First-principles data

| Crystal | Symmetry | System | observed | Functional | Remark | Theoretical bandgap [eV] |
|---|---|---|---|---|---|---|
| PdO8ICl | R3 | on the lattice of NiO8ICl | - | HSE06 | - | 0.00 |
| tin difluoride | P4_12_12, tetragonal | -1.6% uniaxial strain along [100] | - | HSE06 | - | 4.28 |
| CdZnO2 | Cm, monoclinic | -1.5% biaxial strain in the (001) plane | - | GLLB-SC | - | 1.25 |
| Y2Ni2BiSb | R3m, rhombohedral | - | - | PBE | - | 0.26 |
| Fe3Cu3Sn2 | P-6m2, hexagonal | - | - | r²SCAN | - | 0.00 |
| Cs2Ga2Br3Cl3 | Fmm2, orthorhombic | - | - | PBEsol | - | 0.83 |
| SnSi4Ge5 | I-4m2 | -1.2% biaxial strain in the (001) plane | - | PBEsol | - | 0.18 |
| ScGe2SbTe5 | P3m1, trigonal | at 6 GPa | - | HSE06 | doubtful: the step to a band edge, which was taken from another method's bands, may not hold here | 0.25 |
| magnesium monoxide | R-3m, rhombohedral | +1.5% biaxial strain in the (0001) plane | unstrained MgO (Fm-3m): band gap 7.83 eV | rSCAN | - | 4.54 |
| AlBNP | R3m, rhombohedral | - | - | LDA | - | 0.00 |
| HfSi3O8 | C2/m, monoclinic | - | - | GW (G₀W₀@PBE) | - | 5.71 |
| KLiO8I2 | R-3m | at 5 GPa | - | PBEsol | - | 1.76 |
| InAlAsBi | R3m, rhombohedral | - | - | PBE0 | doubtful: the run may have ended in a false, metastable or unconverged electronic or spin state | 0.40 |
| GeSi2O6 | C2 | - | - | HSE06 | - | 6.31 |
| gamma-copper monobromide | - | +1% uniaxial strain along [111] | unstrained CuBr (zinc blende, F-43m): band gap 3.07 eV (0 K, direct) | WC | - | 0.40 |
| Pb4SSe3 | P-6m2, hexagonal | - | - | SCAN | - | 1.35 |
| ZrRu6Si6 | P6/mmm | - | - | r²SCAN | - | 0.00 |
| SnGe2SiO8 | P2/m, monoclinic | -1% biaxial strain in the (001) plane | - | RPBE | - | 2.00 |
| BaVSb2 | I4/mmm | - | - | PBEsol | - | 0.00 |
| minrecordite (CaZnC2O6) | - | - | - | HSE06@PBE | - | 6.21 |
| HfSnSe4 | P-3m1 | +1.6% biaxial strain in the (0001) plane, other dimensions held | - | LDA | - | 0.17 |
| Ag2HfWS6 | R3, rhombohedral | - | - | HSE06@PBE | - | 1.05 |
| ZrWO5 | Pm, monoclinic | - | - | rev-vdW-DF2 | - | 0.74 |
| CdHgSTe | P3m1, trigonal | -0.5% uniaxial strain along [0001] | - | r2SCAN+SOC | - | 0.00 |
| PbSiCl6 | C2 | - | - | PBE+D3(BJ) | - | 3.43 |
| SnGeS2 | P1, triclinic | - | - | HSE06 | - | 1.46 |
| Cd2Zn6S7Se | Cm, monoclinic | - | - | mBJ | - | 2.97 |
| LuGaYN3 | Imm2, orthorhombic | at 6 GPa | - | HSE06@PBE | - | 2.24 |
| KLaZr2O6 | Amm2 | - | - | HSE06@PBE | - | 5.24 |
| ScAlN2 | Cm | -1.5% biaxial strain in the (010) plane | - | PBEsol | - | 3.18 |
| paraelectric LiNbO3 | R-3c | at 6 GPa | LiNbO3 (trigonal, R3c) at ambient pressure: band gap 4.0 eV | PBEsol | - | 2.66 |
| In2GaAlN4 | P3m1 | +0.5% biaxial strain in the (0001) plane | - | LDA | - | 0.53 |